hexagonal La2O3(0001) hydroxylated to 10.0 OH groups/nm², O atom (in AlClHO; bonded to H and Al; accepting an H bond from O) of the adsorbed product of the step O-AlCl2* + H2O → O-AlCl(OH)* + HCl (earlier: AlCl3 monomer binds at O-H and loses Cl as HCl), coverage 0.83 × 10¹⁴ cm⁻² / HSE06 ΔSCF on r2SCAN+rVV10 geometries (remark: not checked against measurements; one of several forms of this termination; the surface is metastable, as it has a lower form; the product may have lower forms; a little less sure, as it converged slowly) / core-level O 1s binding-energy shift (relative to O bonded to 2 H in gaseous H2O): -4.32 eV
amorphous InGaO_x (In/Ga = 1/2), O atom (of a hydroxyl; neighbours Ga at 1.87 Å (which has 4 O), Ga at 2.00 Å (5 O); H at 0.982 Å; 0.98 Å from the defect) at interstitial H (charge -1; as a hydroxyl; nearest metals Ga at 2.3 Å, Ga at 2.4 Å, Ga at 2.6 Å, Ga at 3.0 Å and In at 3.3 Å) / LAK ΔSCF on r2SCAN geometries (remark: a learned potential made the glass; metals trap two of the electrons, and in HSE06 such forms are almost never as stable as charge +1; without the cell's charged background, about 0.2 eV higher per unit of positive charge) / core-level O 1s binding-energy shift (relative to its element's mean in the defect-free film): 1.43 eV
amorphous HfO2 film on amorphous InGaZnO4, O atom (bonded to 1 O at 1.48 Å and 3 Hf at 2.18 to 2.66 Å; 5.3 Å from the defect's centre; 4.0 Å into the amorphous HfO2 from the interface) at an O vacancy with added 2 F (charge +2; 0.9 Å into the amorphous HfO2 from the interface) in a stack / HSE06 ΔSCF (remark: atoms' shifts narrowly missed their lab check; one small model of the interface; includes a wider rearrangement of the stack; atoms move off their sites) / core-level O 1s binding-energy shift (relative to the mean line inside the amorphous HfO2 without the defect): 2.69 eV
amorphous InZnO_x (In/Zn = 2/1), O atom (neighbours Zn at 1.98 Å (which has 4 O), In at 2.11 Å (5 O), In at 2.16 Å (5 O), In at 2.22 Å (5 O)), no defects, quench #4 / r2SCAN ΔSCF (remark: not checked against measurements; a learned potential made the glass) / core-level O 1s binding-energy shift (relative to its element's mean in the defect-free film): 0.57 eV
hexagonal GeO2, P_Ge-Vac_Ge complex, charge -3, atom: O with 1 P at 1.47 Å, 1.5 Å from the defect / HSE06 ΔSCF on r2SCAN geometries (remark: such values missed their lab check) / core-level O 1s binding-energy shift (relative to the perfect crystal): -2.84 eV
Pt(111)/a-HfO2/Pt(111), O atom (bonded to 3 Hf at 2.00 to 2.15 Å; 2.8 Å from the defect's centre; 3.1 Å into the amorphous HfO2 from the electrode's outer plane) at interstitial N (0.9 Å outside the electrode's outer plane) in a stack / r2SCAN ΔSCF (remark: atoms' shifts narrowly missed their lab check; one small model of the interface; the stack has a lower, rebuilt form; the shift's zero is unsure by a few tenths of an eV) / core-level O 1s binding-energy shift (relative to the mean line 3 to 5.5 Å from the metal in the amorphous HfO2 without the defect): -0.33 eV
monoclinic ZrO2, Cl_O-Ta_Zr complex, charge -2, on the O site with 3 Zr at 2.05 to 2.16 Å, atom: O with 3 Zr at 2.04 to 2.34 Å and 1 Ta at 2.18 Å, 2.2 Å from the defect / PBEsol ΔSCF on r2SCAN geometries (remark: such values missed their lab check) / core-level O 1s binding-energy shift (relative to the same site in the perfect crystal): -0.56 eV / core-level O 1s binding-energy shift (relative to the mean over O's sites in the perfect crystal): -0.33 eV
amorphous Al2O3 on amorphous InGa3Zn2O8, O atom (bonded to 1 Al at 1.84 Å and 2 Ga at 1.84 to 1.94 Å; 0.5 Å into the amorphous Al2O3 from the interface) in a stack / r2SCAN ΔSCF on HSE06 geometries (remark: atoms' shifts narrowly missed their lab check; one small model of the interface) / core-level O 1s binding-energy shift (relative to the mean line inside the amorphous Al2O3): 0.01 eV
simulation model 2 of a non-crystalline SiO2 layer over non-crystalline InGaZnO4, O atom (bonded to 1 O at 1.44 Å, 1 Ga at 1.92 Å and 1 In at 2.34 Å; 3.2 Å from the defect's centre; 2.3 Å into the amorphous InGaZnO4 from the interface) at a Ga vacancy with added H (charge 0; 1.3 Å into the amorphous InGaZnO4 from the interface) in a stack / HSE06 ΔSCF (remark: atoms' shifts narrowly missed their lab check; one small model of the interface; includes a wider rearrangement of the stack; atoms move off their sites) / core-level O 1s binding-energy shift (relative to the mean line inside the amorphous InGaZnO4 without the defect): 1.59 eV
β-Ga2O3(-201) capped with amorphous Al2O3, O atom (bonded to 1 H at 0.96 Å and 3 Ga at 2.02 to 2.10 Å; bonded to the added H; 1.4 Å into the β-Ga2O3 from the interface) at an O vacancy with added 2 H (charge +2; 0.6 Å into the amorphous Al2O3 from the interface) in a stack / HSE06 ΔSCF (remark: atoms' shifts narrowly missed their lab check; one small model of the interface; the glass has partly ordered; atoms move off their sites) / core-level O 1s binding-energy shift (relative to the mean line inside the β-Ga2O3 without the defect): 1.99 eV
amorphous In-Ga oxide (In:Ga = 3:1), O atom (of a hydroxyl; neighbours Ga at 2.08 Å (which has 6 O), In at 2.14 Å (5 O), Ga at 2.16 Å (5 O); H at 0.992 Å; 0.99 Å from the defect) at interstitial H (charge +1; as a hydroxyl; nearest metals In at 2.6 Å, Ga at 2.6 Å, Ga at 2.7 Å, In at 2.9 Å and In at 2.9 Å) / HSE06 ΔSCF on r2SCAN geometries (remark: a learned potential made the glass; without the cell's charged background, about 0.2 eV higher per unit of positive charge) / core-level O 1s binding-energy shift (relative to its element's mean in the defect-free film): 1.68 eV
amorphous Ga-Zn oxide (Ga:Zn = 2:1), O atom (neighbours Zn at 1.87 Å (which has 4 O), Ga at 1.88 Å (5 O), Zn at 1.95 Å (4 O)), defect-free, quenched sample 8 / r2SCAN ΔSCF (remark: not checked against measurements; a learned potential made the glass) / core-level O 1s binding-energy shift (relative to its element's mean in the defect-free film): -0.75 eV
Si0.5Ge0.5(100), with OH on each dimer's Si and H on its Ge, on alternate sides of the row, O atom (in O3Ru; bonded to Ru, and to 2 Si of the surface) of reacted RuO4 (split into O2Ru (on Ge and Si), O (on Si) and O (on Ge and Si)), coverage 0.82 per nm² / r2SCAN ΔSCF on r2SCAN+rVV10 geometries (remark: not checked against measurements; one random arrangement of the alloy; other products may be lower) / core-level O 1s binding-energy shift (relative to O bonded to Ru in gaseous RuO4): -2.98 eV / initial-state part of the O 1s shift (relative to O bonded to Ru in gaseous RuO4): -1.57 eV / final-state (screening) part of the O 1s shift (relative to O bonded to Ru in gaseous RuO4): -1.41 eV
amorphous In-Ga-Zn oxide (In:Ga:Zn = 1:1:2), O atom (neighbours Ga at 1.93 Å (which has 3 O), Zn at 1.96 Å (4 O), In at 2.13 Å (5 O), Zn at 2.25 Å (5 O); 3.06 Å from the defect) at an O vacancy (charge 0; the missing O was bonded to 2 Ga and 1 Zn; nearest metals Ga at 1.5 Å, Ga at 1.7 Å, Zn at 2.0 Å, Zn at 3.5 Å and Ga at 3.6 Å) / r2SCAN ΔSCF (remark: not checked against measurements; a learned potential made the glass) / core-level O 1s binding-energy shift (relative to its element's mean in the defect-free film): -0.17 eV
bare (101) surface of anatase TiO2, O atom (in C9H21O3Ti; bonded to C and Ti, and to Ti of the surface; one of 2 alike) of the adsorbed product of the step Ti(OiPr)4 → Ti(OiPr)3* + OiPr*, coverage 0.86 × 10¹⁴ cm⁻² / PBEsol ΔSCF on r2SCAN+rVV10 geometries (remark: not checked against measurements; the product may have lower forms) / core-level O 1s binding-energy shift (relative to O bonded to C and Ti in gaseous Ti(OiPr)4): 0.63 eV
non-crystalline In–Ga–Zn oxide with [In]:[Ga]:[Zn] = 2:3:1, O atom (neighbours Ga at 1.84 Å (which has 4 O), Ga at 1.91 Å (5 O), In at 2.22 Å (5 O); 2.49 Å from the defect) at an O vacancy (charge 0; the missing O was bonded to 1 In and 2 Ga; nearest metals Ga at 1.5 Å, In at 1.9 Å, Ga at 2.4 Å, Ga at 3.3 Å and Ga at 3.7 Å) / HSE06 ΔSCF on r2SCAN geometries (remark: not checked against measurements; a learned potential made the glass) / core-level O 1s binding-energy shift (relative to its element's mean in the defect-free film): -0.27 eV